When TiO2 (P3221) (+1.5% biaxial strain in the (0001) plane) is calculated with DFT (PBEsol), the mean electron effective mass is 1.15 m_e. In experiments on unstrained TiO2 (anatase, I41/amd), the electron mass is 1 m_e (smallest effective mass, slightly oxygen-deficient).
We ran rev-vdW-DF2 on SnO (Cmc2_1, No. 36) and found that its mean electron effective mass is 0.29 m_e.
We ran DFT (r2SCAN) on CsPbIBr2 (P4/mmm, No. 123) and found that its mean electron effective mass is 0.19 m_e.
We ran vdW-DF on Ga2InBN4 (Pm, No. 6) and found that its mean electron effective mass is 0.21 m_e.
We ran DFT (r2SCAN) on CuScNF (P3m1) and found that its mean electron effective mass is 0.57 m_e.
When Li2SiO3 (Cmc2_1, No. 36) (biaxially strained by -3.6% in the (001) plane) is calculated with rev-vdW-DF2, the mean electron effective mass is 0.55 m_e.
When Li4SiO4 (Cmcm) is calculated with DFT (PBEsol), the mean electron effective mass is 0.61 m_e.
We ran DFT (PBE) on Zn5S3Se2 (R3m, No. 160) and found that its mean electron effective mass is 0.15 m_e.
We ran DFT-LDA on GaAl7P8 (Pm, No. 6) (uniaxial strain ∥ [010]: +2%, transverse dimensions constant) and found that its mean electron effective mass is 0.30 m_e.
We ran DFT (PBEsol) on Hf2ZrO6 (P-3m1, No. 164) and found that its mean electron effective mass is 0.93 m_e.
When Cd3ZnS2Se2 (Pm, No. 6) (biaxially strained by +2.4% in the (001) plane) is calculated with DFT (PBE), the mean electron effective mass is 0.09 m_e.
We ran DFT (PBE) on MnZrO3 (R3c, No. 161) (biaxially strained by -3% in the (0001) plane, cell otherwise fixed) (remark: doubtful) and found that its mean electron effective mass is 1.77 m_e.
We ran mBJ on laffittite (AgHgAsS3) (biaxially strained by -1% in the (001) plane) and found that its mean electron effective mass is 0.59 m_e.
We ran GFN1-xTB (tight binding) on 3R-MoSSe (biaxially strained by -1% in the (0001) plane) (remark: doubtful: it relaxed to a cell whose proportions differ from the given one's by over 8%) and found that its mean electron effective mass is 0.92 m_e.
When SnF2Br2 (Cmmm) (-2.4% biaxial strain in the (010) plane) is calculated with DFT-LDA, the mean electron effective mass is 0.38 m_e.
We ran DFT (r2SCAN) on Hf3ZrO8 (Pm-3m, No. 221) and found that its mean electron effective mass is 0.91 m_e.